Calculated properties

| crystal | space group | case | theory | remark | net unpaired spin on all boron atoms combined [electrons] | net unpaired spin on all hydrogen atoms combined [electrons] | net unpaired spin on all nitrogen atoms combined [electrons] | net unpaired spin on all silicon atoms combined [electrons] |
|---|---|---|---|---|---|---|---|---|
| h-BN | P63/mmc | Si on B's site next to interstitial H, at the measured lattice, charge +1, spin 1/2, about Cs symmetry | HSE06 | this charge is never the stable one | 0.09 | 0.02 | 0.32 | 0.58 |